Calculated properties

In2TiO3 (space group Pnma); r²SCAN with spin–orbit coupling; magnitude of the valence-band spin splitting: 0.00 meV; coefficient α of the SOC-induced valence-band spin splitting: 0.00 eV Å; conduction-band spin splitting: 0.00 meV; spin-splitting coefficient α for conduction electrons: 0.00 eV Å
tetragonal spinel LiZnNbO4; r²SCAN with spin–orbit coupling; magnitude of the valence-band spin splitting: 0.00 meV; conduction-band spin splitting: 0.00 meV; spin-splitting coefficient α for conduction electrons: 0.07 eV Å
orthorhombic potassium silver chloride KAg2Cl3 (space group No. 63); r²SCAN with spin–orbit coupling; magnitude of the valence-band spin splitting: 0.00 meV; coefficient α of the SOC-induced valence-band spin splitting: 0.00 eV Å; conduction-band spin splitting: 0.00 meV; spin-splitting coefficient α for conduction electrons: 0.00 eV Å
Be2(BO3)(OH)·H2O (space group Cc); r²SCAN with spin–orbit coupling; magnitude of the valence-band spin splitting: 0.00 meV; conduction-band spin splitting: 0.00 meV
rhombohedral potassium sodium cerium sulfide K3NaCe3S8 (space group No. 166); r²SCAN with spin–orbit coupling; magnitude of the valence-band spin splitting: 0.00 meV; coefficient α of the SOC-induced valence-band spin splitting: 0.00 eV Å; conduction-band spin splitting: 0.00 meV; spin-splitting coefficient α for conduction electrons: 0.00 eV Å
melilite-type Y2Be2SiO7; r²SCAN with spin–orbit coupling; magnitude of the valence-band spin splitting: 0.00 meV; conduction-band spin splitting: 0.00 meV
CsInIBr (space group Pm); r²SCAN with spin–orbit coupling; magnitude of the valence-band spin splitting: 32 meV; coefficient α of the SOC-induced valence-band spin splitting: 0.41 eV Å; conduction-band spin splitting: 96 meV
orthorhombic thorium niobium nitride ThNbN3 (space group No. 63); r²SCAN with spin–orbit coupling; magnitude of the valence-band spin splitting: 0.00 meV; coefficient α of the SOC-induced valence-band spin splitting: 0.00 eV Å; conduction-band spin splitting: 0.00 meV; spin-splitting coefficient α for conduction electrons: 0.00 eV Å
Ag9Si2O8(NO3) (space group P1); r²SCAN with spin–orbit coupling; magnitude of the valence-band spin splitting: 3 meV; conduction-band spin splitting: 0.00 meV
orthorhombic barium palladium oxide BaPdO2 (space group No. 63); r²SCAN with spin–orbit coupling; magnitude of the valence-band spin splitting: 0.00 meV; coefficient α of the SOC-induced valence-band spin splitting: 0.00 eV Å; conduction-band spin splitting: 0.00 meV; spin-splitting coefficient α for conduction electrons: 0.00 eV Å
tetragonal cesium calcium arsenide CsCaAs (space group No. 129); r²SCAN with spin–orbit coupling; magnitude of the valence-band spin splitting: 0.00 meV; coefficient α of the SOC-induced valence-band spin splitting: 0.00 eV Å; conduction-band spin splitting: 0.00 meV; spin-splitting coefficient α for conduction electrons: 0.00 eV Å
trigonal Ag1 K1 O4 Se1 (space group No. 159); r²SCAN with spin–orbit coupling; magnitude of the valence-band spin splitting: 0.00 meV; conduction-band spin splitting: 0.00 meV